First-principles data

Sn in place of one W atom 3.1 Å below the Si-terminated tetragonal WSi2(112) surface | rev-vdW-DF2 (remark: this method missed its lab check on pure metals; metastable, as a structure with a displaced host atom lies lower) | E_f(Sn_W) with μ_Sn from solid α-Sn and μ_W from solid W: 3.67 eV | E_seg (vs. equivalent site 5.1 Å deep, negative when this site is preferred): -0.75 eV
diamond cubic Si (Fd-3m), As on Si's site next to a vacancy of Si, net spin 1 μB at charge 0 and 0 μB at charge -1 | HSE (remark: the spin is unsure; other motions may carry the capture; the carrier moves to other atoms on the way, and a lower barrier may exist; such barriers missed their lab check, and real ones can be far lower) | E_b (Marcus), hole capture, q = -1: 0.23 eV
CuLuSb2 (P4/nmm), r2SCAN structure | r2SCAN + Boltzmann transport with a constant mean free path (remark: not checked against measurements) | three-axis-averaged transverse orbital Δρ/ρ(0) at Bℓ = 100 T nm (ℓ the mean free path): 2.8 % | three-axis-averaged transverse orbital Δρ/ρ(0) at Bℓ = 1000 T nm (ℓ the mean free path): 61 % | relative resistivity change from orbital motion in a longitudinal magnetic field, averaged over three axes at Bℓ = 100 T nm: 1.9 % | relative resistivity change from orbital motion in a longitudinal magnetic field, averaged over three axes at Bℓ = 1000 T nm: 30 %
AlN, As_Al center, charge -3, spin 1/2, about C1 symmetry, nucleus: Al with 4 N at 1.86 to 1.90 Å, 4.8 Å from the atom with the most spin | DD-PBE0 on HSE06 geometries (remark: this charge is never the stable one; the isotropic part lacks core polarization) | isotropic component of the aluminum-27 hyperfine interaction: 16.9 MHz | ²⁷Al dipolar hyperfine coupling b (A_∥ = a_iso + 2b): 1.44 MHz
a single Rh adatom at an A step (with a square microfacet), with Co in every second site of its edge, of Rh(111) | transition-state theory on PBEsol (remark: the same calculation in r2SCAN+rVV10 missed its lab check on barriers; the added element's arrangement is assumed) | ledge-diffusion hop rate per path along the step bottom at 25 °C: 0.012 s⁻¹ | ledge-diffusion hop rate per path along the step bottom at 100 °C: 11 s⁻¹ | ledge-diffusion hop rate per path along the step bottom at 250 °C: 26000 s⁻¹ | ledge-diffusion hop rate per path along the step bottom at 400 °C: 1.9e+06 s⁻¹
second transition state in the aqueous cleavage of the Si-O bond of Si(CH3)3-OSi(OH)3 (a cluster model of a silylated oxide or low-k film) by F⁻, 3 further explicit waters, etchant at 1 mol/L, associative path; at this point: Si-O breaks | B3LYP-D4/C-PCM | length of the Si–O bond to the leaving group: 2.258 Å | magnitude of the imaginary vibrational frequency: 72 cm⁻¹
homogeneous gas reaction in which WOCl4 and Si2H6 swap ligands to yield WH(O)Cl3 and SiH3SiH2Cl | r2SCAN-D4//ωB97X-D3(BJ) (remark: not checked against measurements; part of the path wasn't followed, so the barrier may be higher) | activation enthalpy at 298 K relative to the separated reactants on the singlet surface: 80.1 kJ/mol
Si(OEt)4 adsorbed on hydroxylated monoclinic HfO2(-111), with 2.3 terminal OH and 2.3 bridging OH per nm², coverage 0.76 per nm², intact | r2SCAN+rVV10 (remark: not checked against measurements) | adsorption energy (negative if bound): -2.64 eV
3-hexyne adsorbed on TiN(111), with a full layer of NH in the places of the next N, coverage 0.68 per nm², intact | r2SCAN+rVV10 (remark: an idealized termination) | closest nonbonded contact between adsorbate C and surface H: 2.50 Å
Dy-doped m-Hf0.5Zr0.5O2 (P21/c), 12.5 cat% Dy, with 3.12% compensating O vacancies, stress-free, one quasi-random Hf14Zr14Dy4O62 cell | r2SCAN+rVV10 | effective coordination of Dy atoms: 6.6 | average bond length l_av of Dy: 2.288 Å | effective coordination of Hf atoms: 6.5 | average bond length l_av of Hf: 2.119 Å | effective coordination of Zr atoms: 6.5 | average bond length l_av of Zr: 2.137 Å
gas-phase reaction Hf(CH3)2Cp2 + Si(O)(OSiH3)2 → Hf(OSi(OSiH3)2(cyclo[CHCHCHCHCH]))(CH3)2Cp, second reactant: a molecular model of a silanone, which is an Si=O; surface modeled: silica | PW6B95-D3(BJ)//ωB97X-D3(BJ) (remark: not checked against measurements) | activation enthalpy at 298 K relative to the separated reactants on the singlet surface: -25.8 kJ/mol
interstitial N2 in amorphous In-Ga-O (In:Ga = 1:5), Fermi level at the conduction band minimum, against N2 gas | r²SCAN (remark: a learned potential made the glass; not checked against measurements; without dispersion) | s.d. of the q = 0 defect formation energy (DFE) among sites next to voids: 0.35 eV
(10-10) face of beta-Si3N4, initially pristine, after chlorine adsorption to a coverage of 1.5 atoms per nm², 1.32 nm² cell | r2SCAN+rVV10 (remark: a rebuilt layer, which a real surface needn't reach) | E_v of the slab's upper half relative to E_vac: -6.19 eV | E_LUMO − E_vac for the upper half of the slab: -5.12 eV
Si0.5Ge0.5(100)-(2×1), with one H on each dimer atom, after replacing 6.5 H per nm² by I, removal of one surface atom as GeI4(g), 1.23 nm² cell | HSE06//r2SCAN+rVV10 (remark: not checked against measurements; an upper bound; one random arrangement of the alloy) | removal energy at the easiest site found, with any ligands taken from the surface: 5.14 eV
clean tungsten (110) surface, reaction [CH3S]* + MoCl5 → Cl* + [CH3S]MoCl4 at a full inhibitor layer of methanethiol (bound by MeSH → CH3S* + ½ H2; 8.1 per nm²), less one molecule per cell,, 1.48 nm² cell | r2SCAN+rVV10 (remark: not checked against measurements; the reference layer relaxed to a lower form) | net reaction energy with reactants and products at infinite separation: -0.45 eV
reaction MoCp(CO)2* → Mo(CO)2* + (Cp)* on Mo(321) | optB88-vdW//rev-vdW-DF2 (remark: this method puts whole depositions too far uphill) | ΔE_rxn (species adsorbed separately): -0.48 eV